Computed values

[r2SCAN+rVV10] RbTlIn2Br4 in P2/m: effective mass of electrons in the [101] direction = 0.28 mₑ, electron mass parallel to the b-axis = 0.28 mₑ, effective mass of electrons in the [10−1] direction = 1.0 mₑ
[r2SCAN+rVV10] trigonal SnInCsCl6 in P312: effective mass of electrons in the (001) plane = 1.6 mₑ, me* along c = 1.1 mₑ
[r2SCAN+U+rVV10] monoclinic MnKFrCl4 in P21/m: effective mass of electrons at an angle of 16° to [10−1] = 0.51 mₑ, conduction-band effective mass normal to that direction = 0.44 mₑ
[r2SCAN+U] ilmenite-type MnGeO3 in R-3: effective mass of electrons in the (001) plane = 0.32 mₑ, me* along c = 0.35 mₑ
[r2SCAN+U] Ca2Fe22O33 in P1: me*[100] = 1.2 mₑ, electron effective mass at 5° from the normal to the ac plane = 8.9 mₑ
[r2SCAN+rVV10] monoclinic C6H8N4S in C2/c: CB effective mass me* at 11° from the a* direction = 1.9 mₑ, electron mass parallel to the b-axis = 4.5 mₑ, electron mass 11° off the c-axis = 41 mₑ
[r2SCAN+rVV10] monoclinic C2H2KN5O2 in P21/c: electron mass parallel to the b-axis = 8.2 mₑ
[r²SCAN] hexagonal Zn3Ca4F14 in P-62m: effective mass of electrons in the (001) plane = 0.56 mₑ, me* along c = 0.67 mₑ
[r2SCAN+rVV10] CsRbS in P4/nmm: effective mass of electrons in the (001) plane = 0.36 mₑ, me* along c = 0.38 mₑ
[r²SCAN] Tm2Cu(SO4)2(TeO3)2 in P-1: CB effective mass me* at 15° from the a* direction = 39 mₑ
[r2SCAN+rVV10] triclinic C14H34B18CoOS4 in P1: me*[100] = 1.8 mₑ
[r2SCAN+rVV10] tetragonal TiCu2Cs2S4 in P42/mcm: effective mass of electrons in the (001) plane = 0.73 mₑ, me* along c = 1.6 mₑ